spinel CoRh$_{2}$O$_{4}$ ((001) in-plane biaxial strain of +2%) was studied in DFT-PBEsol, where its net moment equals 0.00 μB/atom.
Y3AlO6 (R3) was studied in MACE-MPA-0 (machine-learned potential) (remark: without LO-TO splitting), where its top optical phonon equals 613 cm-1.
Ti2NBr (P-6m2) was studied in DFT-PBEsol (remark: without LO-TO splitting), where its top optical phonon equals 442 cm-1.
Within revPBE, GaVCGe (P3m1) (at 4.5 GPa) (remark: doubtful) is found to have a largest spin moment on one atom of 0.412 μB.
NaGa4 (I4/mmm) (-1.2% biaxial strain in the (001) plane) was studied in DFT-PBEsol (remark: without LO-TO splitting), where its top optical phonon equals 253 cm-1.
Ni$_{4}$Cd$_{3}$Ge$_{3}$ (P2/m) (at p = 10 GPa) was studied in DFT-PBE, where its computed band gap equals 0.00 eV.
Within DFT (LDA), Mo4GaSe8 (F-43m) (remark: doubtful: the smearing may have much effect on the result) is found to have a net moment of 0.00 μB/atom.
Within rev-vdW-DF2, TiGeO$_{4}$ (P2$_{1}$/c) (-1.5% [100] uniaxial strain) is found to have an energy relative to the unstrained cell of 1.324 meV/atom and a uniaxial stress, positive in tension of -2.962 GPa.
Within PET-OMat-S (machine-learned potential), MgZnO$_{2}$ (R-3m) ((0001) in-plane biaxial strain of -1.5%) is found to have a lowest optical phonon at the zone centre (negative if imaginary) of 160.5 cm⁻¹.
Within PET-OMAD-S (machine-learned potential), tetragonal ZrO$_{2}$ ((001) in-plane biaxial strain of +3.6%) is found to have an energy relative to the unstrained cell of 45.59 meV/atom and a mean in-plane stress, positive in tension of 17.34 GPa.
Pb$_{2}$ZrTiO$_{6}$ (Pmm2) (+1% [001] uniaxial strain) was studied in DFT-PBE, where its volume equals 14.4 Å³/atom.
L12 Au$_{3}$Ni (at p = 2 GPa) was studied in DFT-PBE (remark: doubtful), where its density of states within about 0.2 eV of the Fermi level equals 0.637 states/eV per atom.
Within DFT-PBE, HfTiN (Pmn21) (+1.6% uniaxial strain along [010]) is found to have a density of states within about 0.2 eV of the Fermi level of 0.480 states/eV per atom.
CoAgSn2 (Pmn21) was studied in AM05 (remark: doubtful: it includes the strain energy of another functional's geometry), where its energy of formation equals 0.07 eV/atom.
Within DFT-PBEsol, ZnSiO$_{3}$ (Cm) (remark: doubtful) is found to have a hole mass (harmonic mean over directions) of 1.440 m_e.
Ga$_{5}$Al$_{3}$N$_{8}$ (P3m1) (+0.5% [1-100] uniaxial strain) was studied in DFT-PBEsol, where its lattice constant a equals 3.166 Å, its lattice constant c equals 20.45 Å, its density equals 5.085 g/cm³, its mean distance to the nearest neighbour equals 1.918 Å, its shortest distance from Al to its first shell of neighbours equals 1.897 Å and its longest distance from Al to its first shell of neighbours equals 1.917 Å.